PBEsol predicts that P segregated at the Σ3 (112)[1-10] symmetric tilt grain boundary in fcc Rh (one impurity atom per 0.71 nm²) (remark: the same calculation in r2SCAN missed its lab check) has a segregation energy from a substitutional site in bulk Rh (negative if bound) (most stable site) of -1.29 eV.
RPBE predicts that F at the coincidence interface of Rh(111) with Ta-terminated WC-type TaN(0001) (one solute atom per 1.00 nm², matched at 16:13 surface cells, rotated by 13.9°, TaN strained by 1.5% and 1.5%) (remark: not checked against measurements; an idealized interface, with no sites tried inside the TaN) has a segregation energy from a substitutional site in bulk Rh (negative if bound) (most stable site) of -2.72 eV.
PBEsol gives the Rh(111)/Si-terminated 3C-SiC(111) coincidence interface containing Cu (area per solute 0.75 nm², supercell with 4:3 surface cells, rotation angle 30°, in-plane strains in SiC of 0.7% and 0.7%) (remark: not checked against measurements; an idealized interface, with no sites tried inside the SiC) a segregation energy from a substitutional site in bulk Rh (negative if bound) (most stable site) of -0.21 eV.